DFT-PBEsol run on α-cristobalite SiO2(101) with 4.9 single silanols per nm², band of the O-H stretch of OH bonded to Si (the higher in wavenumber of 2 such; one mode per cell) at the reacting site after the step O-HfCl3* + Me2NNH2 → O-HfCl2(NHNMe2)* + HCl (earlier: HfCl4 binds at O-H and loses Cl as HCl), 1.6 nm² cell (remark: not checked against measurements; the product may have lower forms) finished: infrared intensity (per cell, field normal to the surface) = 35 km/mol
PBEsol ΔSCF on r2SCAN+rVV10 geometries run on hydroxylated (-111) surface of monoclinic HfO2 with 2.3 terminal and 2.3 bridging OH groups per nm², surface Hf atom (bonded to 6 O, and to O of the adsorbate; 1.5 Å below the adsorbate-free surface's top heavy atom; one of 2 alike) beside intact adsorbed Hf(OiPr)4, adsorbate coverage of 0.57 per nm² (remark: its lab check passed, but had no case like this; less sure for a transition metal in a compound) finished: core-level Hf 4f7/2 binding-energy shift (relative to the substrate's own line) = 0.02 eV
G₀W₀@r2SCAN + r2SCAN relaxation energies run on magnesium aluminate spinel, Cl_i (remark: a lower state may be missing; not converged with the cell's size; the host's gap may be too narrow; the guest may have taken a host atom's site; not checked against measurements) finished: transition level above valence band (+1/0) = 4.34 eV
optB88-vdW//rev-vdW-DF2 run on Ni(CH3N(CH2)CH2CH2N(CH3)CH3)Cl2/Ni2Al3(10-11) (Al-terminated) (remark: the same calculation in rev-vdW-DF2 missed its lab check) finished: formation energy (against Ni(s), CH4(g), NH3(g), HCl(g) and H2(g)) = -0.01 eV
RPBE//r2SCAN+rVV10 run on mono-F-terminated Si(100)-(2×1) (one F bonded to each dimer atom), etch step (*Si)GeF3 → *SiF + GeF2(g) (GeF2 leaving; once the site has reacted with 2 F2; Ge in place of the reacting Si atom), simulation cell with a 1.18 nm² cross-section parallel to the surface (remark: r2SCAN+rVV10 missed its lab check on barriers) finished: activation barrier = 0.83 eV
optB88-vdW//rev-vdW-DF2 run on loss of one O atom from adsorbed RuOF4 to the Ru(0001) surface, leaving RuF4* and O*, at a CH3 precoverage of 5.9 per nm², 1.02 nm² of surface per periodic cell (remark: the same calculation in rev-vdW-DF2 missed its lab check on clean surfaces' barriers) finished: activation barrier from the adsorbed reactant = 0.17 eV, energy of the transition state less that on the clean surface, both relative to the gas = 0.15 eV
LDA on r2SCAN+rVV10 geometries run on substrate-free Hf0.5Zr0.5O2 film with a thickness of 6 cation layers, cut parallel to the (001) plane of the polar Pca21 crystal, polar axis along c, alternating Hf/Zr layers, 1 OH⁻ added to the positive face and 1 H⁺ to the negative face per 1×2 cell (53 Å²) (remark: not checked against measurements; includes the effect of the field from its faces' net charge; rough, as the bare film leaves this phase) finished: energy change from the bare film (per pair of charges put on the faces, taking up H2O, negative if favorable) = -0.677 eV
HSE06 on r2SCAN geometries run on low-density amorphous InGaZnO4 (5.53 g/cm³), O atom (bonded to 1 In, 1 Ga and 1 Zn; 3.32 Å from the defect) at an O vacancy (charge 0; the missing O was bonded to 2 In and 2 Ga; nearest metals Ga at 1.8 Å, In at 1.9 Å, Ga at 2.4 Å, In at 2.6 Å and Ga at 3.4 Å) (remark: such values missed their lab check; a learned potential made the glass) finished: quadrupole coupling C_Q of ¹⁷O = 5.56 MHz